HISS gives the nitrogen-vacancy–hydrogen complex near the interface of Si$_3$N$_4$-capped polar GaN (depth 1.4 Å in a-Si$_3$N$_4$ from interface 2 with the N face (000$\bar{1}$) of GaN) (remark: one site in one model; a metastable level in HSE06; the passivant doesn't stay bonded at the defect; the same calculation in HSE06 missed its lab check) a +1/0 CTL relative to the GaN VBM of 1.26 eV.
HISS gives O_i near the HfO$_2$/GaN(0001) interface (0.3 Å into the GaN from interface 1, the Ga face, (0001), of GaN against HfO2, bonded to 1 Ga + 1 N at charge 0, bonded to 1 Ga + 2 Hf at charge -2) (remark: one site in one model; a metastable level in HSE06; the defect moves or rebonds away from this site; its depth differs with its charge; the same calculation in HSE06 missed its lab check) a 0/-1 CTL relative to the GaN VBM of 2.51 eV and a -1/-2 CTL relative to the GaN VBM of 0.84 eV.
HSE06 predicts that an N dangling bond (backed by three Ga) with S in place of the N near the interface of SiO2 on the polar faces of GaN (1.1 Å into the GaN from interface 2, the N face, (000-1), of GaN against SiO2) (remark: one site in one model; a metastable level; the carrier is trapped on other atoms nearby; this method missed its lab check) has a +1/0 CTL relative to the GaN VBM of 0.44 eV.
HSE06 gives a Ga vacancy near the interface of Al2SiO5 on GaN(0001) (3.5 Å into the GaN from interface 1, the Ga face, (0001), of GaN against Al2SiO5) (remark: one site in one model; a metastable level; this method missed its lab check) a 0/-1 CTL relative to the GaN VBM of 1.53 eV and a -1/-2 CTL relative to the GaN VBM of 1.87 eV.